HSE06 hybrid DFT predicts that orthorhombic MgHf3Ir2NiIn2 [Amm2, #38] has an E_form of -0.66 eV per atom.
PET-OMat-S (machine-learned potential) gives monoclinic YIn2AlN4 [C2/m, #12] an average volume per atom of 12.4 Å³ per atom.
SevenNet-0 (machine-learned potential) predicts that HfPtAu7 [Imm2] has an average volume per atom of 18.0 Å³ per atom.
HSE06 hybrid DFT predicts that rhombohedral ordered Ga0.625Al0.375As [R3m, #160] has a theoretical smallest valence-to-conduction band gap at the same k-point of 1.662 eV.
r2SCAN meta-GGA gives Co2P [Fm-3m] a bulk elastic modulus of 244 GPa.
vdW-DF2 predicts that tetragonal CoNi12Cu3 [P4/mmm, #123] has an average volume per atom of 12.0 Å³ per atom.
PET-OMat-S (machine-learned potential) predicts that rhombohedral Ru3WGe4 [R3, #146] has a minimum optical phonon frequency ω_min at the Γ point (imaginary modes negative) of 81.51 cm^-1.
DFT (PBEsol) gives Cr2Fe3Sn3 [Pmmm] an average volume per atom of 14.8 Å³ per atom.
DFT (PBEsol) gives rock-salt strontium monosulfide [Fm-3m, #225] a theoretical smallest valence-to-conduction band gap at the same k-point of 2.805 eV. Measurements on it find a smallest direct gap of 4.83 eV (NaCl structure, 2 K, at X).
GLLB-SC predicts that monoclinic ordered Cu3VS2Te0.5Se1.5 [Cm, #8] has a theoretical smallest valence-to-conduction band gap at the same k-point of 1.385 eV.
PET-OMat-S (machine-learned potential) predicts that monoclinic InAl5As5Sb [Cm, #8] (uniaxial strain ε = -0.8% along [010]) has an E_strained − E_unstrained of 0.466 meV atom⁻¹ and a stress along the uniaxial loading direction (positive for tension) of -0.730 GPa.
r2SCAN+D3(BJ) gives SnSSe [P2] an average volume per atom of 28.3 Å³ per atom.